rhombohedral GaAlInScO6 in R3 by MACE-MPA-0 (machine-learned potential) -> isotropic shear modulus μ (Hill approximation) 81.43 GPa, Young's modulus E in the Hill approximation 210.1 GPa, single-crystal elastic constant C11 322.4 GPa, single-crystal elastic constant C12 150.1 GPa, single-crystal elastic constant C13 91.23 GPa, single-crystal elastic constant C33 231.6 GPa
monoclinic NaBO2 in P21/c by SevenNet-l3i5 (machine-learned potential) -> isotropic shear modulus μ (Hill approximation) 18.17 GPa, Young's modulus E in the Hill approximation 46.98 GPa, maximum zone-centre phonon frequency ω_max of the modelled cell 1408 cm^-1, VRH Poisson's ratio 0.293, polycrystalline longitudinal elastic wave velocity vl 5.551 km s⁻¹, transverse wave speed cT in a polycrystalline solid 3.006 km s⁻¹
cubic PdAg3 in Pm-3m by MACE-MPA-0 (machine-learned potential) -> isotropic shear modulus μ (Hill approximation) 36.32 GPa, Young's modulus E in the Hill approximation 97.22 GPa, maximum zone-centre phonon frequency ω_max of the modelled cell 162.1 cm^-1, mixing energy relative to Ag and Pd in the Fm-3m structure -60.02 meV atom⁻¹, VRH Poisson's ratio 0.338, polycrystalline longitudinal elastic wave velocity vl 3.789 km s⁻¹
Na8SnGeO6 in P1 by SevenNet-0 (machine-learned potential) -> isotropic shear modulus μ (Hill approximation) 16.89 GPa, Young's modulus E in the Hill approximation 42.92 GPa, maximum zone-centre phonon frequency ω_max of the modelled cell 577.2 cm^-1, enthalpy of mixing ΔH_mix from the P1 end members Na4SnO3 and Na4GeO3 2.017 meV atom⁻¹, VRH Poisson's ratio 0.270, polycrystalline longitudinal elastic wave velocity vl 4.254 km s⁻¹
trigonal Zn4CdMgO6 in P3m1 by GGA-PBEsol -> isotropic shear modulus μ (Hill approximation) 34.10 GPa, Young's modulus E in the Hill approximation 94.13 GPa, single-crystal elastic constant C11 178.4 GPa, single-crystal elastic constant C12 106.9 GPa
monoclinic AlCuI4 in C2/m by PET-OMAD-S+D3(BJ) (machine-learned potential) -> isotropic shear modulus μ (Hill approximation) 19.60 GPa, Young's modulus E in the Hill approximation 49.68 GPa, VRH Poisson's ratio 0.267
rhombohedral InGaAsBi in R3m by PET-OMat-S (machine-learned potential) -> isotropic shear modulus μ (Hill approximation) 22.61 GPa, Young's modulus E in the Hill approximation 57.24 GPa, single-crystal elastic constant C11 76.23 GPa, single-crystal elastic constant C12 28.29 GPa, single-crystal elastic constant C13 18.57 GPa, single-crystal elastic constant C33 83.36 GPa
Hg5Se2Te3 in C2 by Stillinger-Weber (force field) -> isotropic shear modulus μ (Hill approximation) 15.82 GPa, Young's modulus E in the Hill approximation 42.54 GPa
trigonal Al2Bi2Rb2O7 in P-3m1 by SevenNet-0 (machine-learned potential) -> isotropic shear modulus μ (Hill approximation) 13.43 GPa, Young's modulus E in the Hill approximation 35.88 GPa, single-crystal elastic constant C11 95.17 GPa, single-crystal elastic constant C12 40.85 GPa, single-crystal elastic constant C13 9.27 GPa, single-crystal elastic constant C33 48.95 GPa
trigonal In3PAsSb in P3m1 by MACE-MPA-0 (machine-learned potential) -> isotropic shear modulus μ (Hill approximation) 18.85 GPa, Young's modulus E in the Hill approximation 50.15 GPa, single-crystal elastic constant C11 80.51 GPa, single-crystal elastic constant C12 36.33 GPa, single-crystal elastic constant C13 31.37 GPa, single-crystal elastic constant C33 84.83 GPa
trigonal VTaN2 in P31m by PET-OMAD-S (machine-learned potential) -> isotropic shear modulus μ (Hill approximation) 167.4 GPa, Young's modulus E in the Hill approximation 421.1 GPa, single-crystal elastic constant C11 484.9 GPa, single-crystal elastic constant C12 218.5 GPa, single-crystal elastic constant C13 139.6 GPa, single-crystal elastic constant C33 642.8 GPa
rhombohedral ZnHgSeTe in R3m by PET-OMAD-S (machine-learned potential) -> isotropic shear modulus μ (Hill approximation) 16.00 GPa, Young's modulus E in the Hill approximation 43.13 GPa, single-crystal elastic constant C11 67.94 GPa, single-crystal elastic constant C12 32.80 GPa, single-crystal elastic constant C13 34.94 GPa, single-crystal elastic constant C33 88.80 GPa
trigonal Cs3SbAsI9 in P3m1 by PET-OMat-S (machine-learned potential) -> isotropic shear modulus μ (Hill approximation) 4.02 GPa, Young's modulus E in the Hill approximation 10.30 GPa, maximum zone-centre phonon frequency ω_max of the modelled cell 169.2 cm^-1, enthalpy of mixing ΔH_mix from the P-3m1 end members Cs3Sb2I9 and Cs3As2I9 -0.802 meV atom⁻¹, VRH Poisson's ratio 0.280, polycrystalline longitudinal elastic wave velocity vl 1.749 km s⁻¹
Sn2SiGeO8 in Immm by MACE-MPA-0 (machine-learned potential) -> isotropic shear modulus μ (Hill approximation) 113.0 GPa, Young's modulus E in the Hill approximation 286.3 GPa, maximum zone-centre phonon frequency ω_max of the modelled cell 777.2 cm^-1, enthalpy of mixing ΔH_mix from the Cmmm end members SnGeO4 and SnSiO4 2.440 meV atom⁻¹
orthorhombic TiSiO4 in Cmmm by SevenNet-l3i5 (machine-learned potential) -> isotropic shear modulus μ (Hill approximation) 134.2 GPa, Young's modulus E in the Hill approximation 335.2 GPa, VRH Poisson's ratio 0.249, polycrystalline longitudinal elastic wave velocity vl 9.834 km s⁻¹, transverse wave speed cT in a polycrystalline solid 5.687 km s⁻¹, θD from the mean sound velocity 892.6 K
rhombohedral ZnMgO2 in R3m by GGA-PBEsol -> isotropic shear modulus μ (Hill approximation) 42.42 GPa, Young's modulus E in the Hill approximation 114.9 GPa, single-crystal elastic constant C11 212.1 GPa, single-crystal elastic constant C12 103.2 GPa, single-crystal elastic constant C13 82.50 GPa, single-crystal elastic constant C33 220.7 GPa
trigonal Ge7C in P3m1 by PET-OMat-S (machine-learned potential) -> isotropic shear modulus μ (Hill approximation) 43.85 GPa, Young's modulus E in the Hill approximation 107.8 GPa, single-crystal elastic constant C11 121.4 GPa, single-crystal elastic constant C12 45.47 GPa, single-crystal elastic constant C13 24.09 GPa, single-crystal elastic constant C33 167.0 GPa
orthorhombic AlScGaBN4 in Aem2 by MACE-MPA-0 (machine-learned potential) -> isotropic shear modulus μ (Hill approximation) 83.99 GPa, Young's modulus E in the Hill approximation 218.8 GPa, maximum zone-centre phonon frequency ω_max of the modelled cell 745.4 cm^-1, VRH Poisson's ratio 0.302, polycrystalline longitudinal elastic wave velocity vl 8.360 km s⁻¹, transverse wave speed cT in a polycrystalline solid 4.450 km s⁻¹
RhCo2 in P3m1 by PET-OMat-S (machine-learned potential) -> isotropic shear modulus μ (Hill approximation) 104.2 GPa, Young's modulus E in the Hill approximation 260.0 GPa, single-crystal elastic constant C11 328.4 GPa, single-crystal elastic constant C12 103.9 GPa, single-crystal elastic constant C13 84.25 GPa, single-crystal elastic constant C33 344.6 GPa
orthorhombic Na9Sb2P in Immm by GGA-PBEsol -> isotropic shear modulus μ (Hill approximation) 13.47 GPa, Young's modulus E in the Hill approximation 33.86 GPa, maximum zone-centre phonon frequency ω_max of the modelled cell 226.2 cm^-1, enthalpy of mixing ΔH_mix from the Fm-3m end members Na3P and Na3Sb 1.880 meV atom⁻¹, VRH Poisson's ratio 0.257, polycrystalline longitudinal elastic wave velocity vl 3.868 km s⁻¹
orthorhombic NbTaAsP in Imm2 by PET-OMAD-S (machine-learned potential) -> isotropic shear modulus μ (Hill approximation) 92.44 GPa, Young's modulus E in the Hill approximation 236.2 GPa
rock-salt CaTe by LAK -> isotropic shear modulus μ (Hill approximation) 36.74 GPa, Young's modulus E in the Hill approximation 86.66 GPa, single-crystal elastic constant C11 95.24 GPa, single-crystal elastic constant C12 19.97 GPa, single-crystal elastic constant C44 36.15 GPa, VRH Poisson's ratio 0.179
monoclinic YCdO2Br in P21/m by GGA-PBEsol -> isotropic shear modulus μ (Hill approximation) 17.48 GPa, Young's modulus E in the Hill approximation 47.18 GPa, maximum zone-centre phonon frequency ω_max of the modelled cell 559.7 cm^-1, VRH Poisson's ratio 0.350, polycrystalline longitudinal elastic wave velocity vl 3.896 km s⁻¹, transverse wave speed cT in a polycrystalline solid 1.872 km s⁻¹
trigonal MgBaNa2PNO8 in P3 by MACE-MPA-0+D3(BJ) (machine-learned potential) -> isotropic shear modulus μ (Hill approximation) 39.76 GPa, Young's modulus E in the Hill approximation 100.9 GPa, maximum zone-centre phonon frequency ω_max of the modelled cell 1065 cm^-1, enthalpy of mixing ΔH_mix from the P-3 end members Na2BaMgP2O8 and Na2BaMgN2O8 9.677 meV atom⁻¹, VRH Poisson's ratio 0.269, polycrystalline longitudinal elastic wave velocity vl 5.806 km s⁻¹